DFT (r2SCAN) gives C1 F4 La2 N2 (No. 166) an ω_max(Γ) without LO-TO splitting of 2097 cm⁻¹, a wavenumber of the most intense Raman band in the 120–400 cm⁻¹ region of 168 cm⁻¹, a Raman scattering efficiency of the strongest peak in the 120–400 cm⁻¹ range of 411.5 10⁻⁹ per cm and steradian, a Raman efficiency summed over all non-longitudinal modes between 120 and 400 cm⁻¹ of 517.8 10⁻⁹ per cm and steradian and a Raman area ratio A_peak/A_total (strongest peak within 120–400 cm⁻¹ over full spectrum) of 58 %.